We ran DFT-r2SCAN on a Sc4TiN5(101) slab [I4/mmm, No. 139] (terminated by N over Ti) and found that its WF is 4.42 eV. We ran DFT-HSE06 on an Ag2CuP4O12(001) slab [C2/c, No. 15] (terminated by O over O and P, from the bulk band edges) and found that its ionization energy is 8.81 eV. When N vacancy in Zn2SnSiN4 [Pmn21] (site 2a at 0 0.68 0.33, in equilibrium with the phases into which the crystal would decompose) is calculated with r2SCAN with HSE06 band edges, the defect formation energy at the valence band maximum (q = +2) is 0.25 eV, the defect formation energy at the valence band maximum (q = +1) is 0.45 eV and the defect formation energy at the valence band maximum (q = 0) is 2.98 eV. When diffusion of interstitial Ni in rutile tin dioxide (q=+2, unpaired electrons: 2) is calculated with DFT-HSE06 (remark: By the program's test, r2SCAN's top is a crossing of two electronic states, and not a smooth saddle), the migration energy along [0 0 1] is 0.80 eV. When a Rb self-interstitial (Rb_i) in Rb2ZnH4 [Pnma, No. 62] (μ_i fixed by the host's decomposition phases) is calculated with r2SCAN with HSE06 band edges (remark: further charges may be stable), the defect formation energy at mid-gap is 1.35 eV. We ran DFT-HSE06 on a random alloy of CaV0.75Fe0.25O3 [Pnma] and found that its computed band gap is 1.96 eV. We ran r2SCAN+rVV10 with HSE06 band edges on an As-on-Zn antisite (AsZn) in K4ZnAs2 [R-3m, No. 166] (at the defect's most favorable μ limit) and found that its defect formation energy at mid-gap is 0.56 eV. When a H interstitial defect (H_i) in orthorhombic tantalum(V) nitride (at the defect's most favorable μ limit) is calculated with r2SCAN with HSE06 band edges, the defect formation energy at mid-gap is 0.29 eV. We ran RPA+ on HSE06's orbitals on diffusion of interstitial Mo in zinc-blende aluminum arsenide (q=0) (remark: At the highest saddle the closed shell isn't the lowest electronic state; If the spin changes on the way, to 4 unpaired electrons, the barrier in r2SCAN could be as low as 2.25 eV; If the spin changes on the way, to 4 unpaired electrons, the barrier in HSE06 could be as low as 2.22 eV; If the spin changes on the way, to 2 unpaired electrons, the barrier in r2SCAN in the smaller cell could be as low as 2.72 eV) and found that its barrier to long-range migration in 3D is 3.18 eV. When a Sb-on-Zn antisite (SbZn) in zinc antimonite [P4_2/mbc, No. 135] is calculated with r2SCAN with HSE06 band edges, the (3+/+) CTL above the VBM is 1.96 eV, the (3+/+) CTL below the CBM is 1.67 eV, the (+/−) CTL above the VBM is 3.18 eV and the (+/−) CTL below the CBM is 0.45 eV. When the (201) surface of La2Te4O11 [C2/c] (ending in O over Te) is calculated with DFT-r2SCAN, the computed forbidden gap width at the crystal surface is 3.87 eV. We ran r2SCAN with HSE06 band edges on the O vacancy (VO) in rutile titanium dioxide [P4_2/mnm, No. 136] (remark: further charges may be stable) and found that its no. of unpaired e⁻ (charge +2) is 0.00 and its no. of unpaired e⁻ (charge +1) is 1. We ran DFT-r2SCAN on a ScNiRu(011) slab [Imma, No. 74] (terminated by Sc over Ru and, on the other side, terminated by Ni2Ru over Sc) and found that its surface energy averaged over both terminations is 2.31 J/m2 and its average of the principal surface stresses (mean of both faces, tension positive) is 1.9 N/m. We ran r2SCAN+U on a Ba8V7O22(001) slab [C2/m, No. 12] (terminated by Ba over O) (remark: The ionisation energy lies outside the usual range, so it may be wrong) and found that its vertical relaxation of surface barium (negative towards the centre of the slab) is -0.15 Å. We ran r2SCAN with HSE06 band edges on an O self-interstitial (O_i) in andalusite (Al2SiO5) and found that its no-phonon line energy for hole trapping by the defect in charge state -2 is 3.91 eV, its d_FC (hole capture, initial charge state -2) is 1.43 eV, its average phonon energy for hole capture in charge state -2 is 75 meV, its lower-bound estimate of the Huang–Rhys parameter S for hole trapping in charge state -2 is 18.9, its classical energy barrier for hole capture by multiphonon emission at charge -2 is 1.08 eV and its peak emission energy E_em for hole capture at charge -2 (if radiative) is 2.48 eV. We ran DFT-HSE06 on the (010) surface of SrCaSn2O6 [Pmn21] (ending in 2 O over SrO, from the bulk band edges) and found that its ionization energy is 7.44 eV. When a zinc orthotitanate(101) slab [Imma, No. 74] (terminated by a half-occupied layer of Zn over Zn and 4 O, from the bulk band edges) is calculated with DFT-r2SCAN, the EA is 2.96 eV. When a Ca4GeSe5(110) slab [I4, No. 79] (terminated by GeSe over CaSe, from the bulk band edges) is calculated with r2SCAN+rVV10, the EA is 3.38 eV. When a Cd2ZnTe2Se(110) slab [Cmc2_1, No. 36] (terminated by ZnSe over CdTe, from the bulk band edges) is calculated with DFT-HSE06, the ionization energy is 5.80 eV. When Al vacancy in MgAl2TiO6 [R3] (site 3a at 0 0 0.71) is calculated with r2SCAN with HSE06 band edges (remark: further charges may be stable), the 0–0 transition energy for electron capture starting from charge state -2 is 3.15 eV, the d_FC (electron capture, initial charge state -2) is 1.35 eV, the mean phonon energy ħω for electron capture at q = -2 is 64 meV, the S (Huang–Rhys, lower bound) for e⁻ capture at q = -2 is 21.2, the classical NMP barrier (e⁻ capture, initial charge state -2) is 0.60 eV and the peak emission energy E_em for electron capture at charge -2 (if radiative) is 1.80 eV. When a random substitutional alloy of Ca4Bi0.467As1.533O [I4/mmm, No. 139] is calculated with r2SCAN+rVV10, the alloy formation energy relative to the end members is 9.7 meV atom⁻¹, the ΔH_mix/[x(1 − x)] is 0.189 eV per shared site, the calculated density is 3.96 g/cm³ and the relative volume deviation from Vegard's law is 0.3 %. We ran DFT-r2SCAN on a TiSn2O6(100) slab [P4_2/mnm, No. 136] (terminated by 3 O over TiSn2, from the bulk band edges) and found that its EA is 5.83 eV. We ran r2SCAN+rVV10 with HSE06 band edges on a S self-interstitial (S_i) in antimony thiophosphate [P-1, No. 2] and found that its no-phonon line energy for hole trapping by the defect in charge state -2 is 1.42 eV, its d_FC (hole capture, initial charge state -2) is 0.67 eV, its average phonon energy for hole capture in charge state -2 is 15 meV, its lower-bound estimate of the Huang–Rhys parameter S for hole trapping in charge state -2 is 43.6, its classical energy barrier for hole capture by multiphonon emission at charge -2 is 0.20 eV and its peak emission energy E_em for hole capture at charge -2 (if radiative) is 0.74 eV. We ran DFT-r2SCAN on C on O's site next to Ge on In's site in bixbyite In2O3 [Ia-3] (remark: the host may rearrange around C_O–Ge_In(+7); C_O–Ge_In(+7) may not be converged; the host may rearrange around C_O–Ge_In(+5); C_O–Ge_In(+5) may not be converged) and found that its (7+/5+) CTL above the VBM is -0.02 eV.